Computed values

Ag2In9Na3 (Immm, #71) was studied in r2SCAN, where its magnetic moment per atom equals 0.00 μB per atom.
Within r2SCAN, Ba9Ge4O (I4/m, #87) is found to have a magnetic moment per atom of 0.00 μB per atom.
AlRh4Sc3 (P4/mmm, #123) was studied in r2SCAN, where its magnetic moment per atom equals 0.00 μB per atom.
Co (Fm-3m, #225) was studied in OFR2, where its magnetic moment per atom equals 1.69 μB per atom. In the lab, it shows a saturation moment per atom of 1.751 μB (fcc, extrapolated from measurements above the hcp-fcc transformation).
B4Co5Gd2 (Fmmm, #69) was studied in r2SCAN (remark: the magnetic order is undecided), where its magnetic moment per atom equals 1.24 μB per atom.
Mg3ZnGa3 (C2/m) was studied in r2SCAN, where its magnetic moment per atom equals 0.00 μB per atom.
Within r2SCAN, BiLa3O6 (Ia-3, #206) is found to have a magnetic moment per atom of 0.00 μB per atom.
Within r2SCAN, Ga3LaPt (I-4m2, #119) is found to have a magnetic moment per atom of 0.00 μB per atom.
Within r2SCAN, KBaYB6O12 (R3) is found to have a magnetic moment per atom of 0.00 μB per atom.
Nb3Ni (Pm-3n, #223) was studied in r2SCAN, where its magnetic moment per atom equals 0.00 μB per atom.
Within optB86b-vdW, BiS2 (C2/m) is found to have a magnetic moment per atom of 0.00 μB per atom.
Within r2SCAN, Ca2Cu2Si3 (Cmcm, #63) is found to have a magnetic moment per atom of 0.00 μB per atom.
Within r2SCAN, CaN8Si6 (Imm2, #44) is found to have a magnetic moment per atom of 0.00 μB per atom.
O12P3Ti2V (Cmcm, #63) was studied in r²SCAN+U, where its magnetic moment per atom equals 0.00 μB per atom.
Cr23C6-type Fe23B6 (Fm-3m) was studied in r2SCAN, where its magnetic moment per atom equals 1.97 μB per atom.
CdGaGd (P-62m, #189) was studied in r2SCAN (remark: the magnetic order is undecided), where its magnetic moment per atom equals 0.00 μB per atom.